Simulation summary

Si with 5×10¹⁶ cm⁻³ Ga at +0.6% strain / VASP (r2SCAN) / binding energy 39.3 meV / rms radius 2.68 nm / freeze-out temperature 143 K
GaP at strain ε = +0.42% (Mg content 1×10¹³ cm⁻³) / effective-mass theory with HSE06 parameters and dopant level / binding energy 45.4 meV
Si:Al (N_Al = 1×10¹⁵ cm⁻³, strain = +0.4%) / VASP (r2SCAN) / binding energy 40.0 meV / freeze-out temperature 76.1 K
GaAs doped with germanium to 2×10¹⁶ cm⁻³ and strained by +0.6% / VASP (r2SCAN) / binding energy 24.7 meV / rms radius 3.82 nm / freeze-out temperature 94.5 K